Q: What does r²SCAN give for Nb2MnFeIr2Al2 in P-4m2 ((001) plane strained biaxially by +1.5%)?
A: The volume is 14.8 Å3/atom.